When InPd8 (I4/mmm) is calculated with r²SCAN, the volume is 15 Å³ per atom.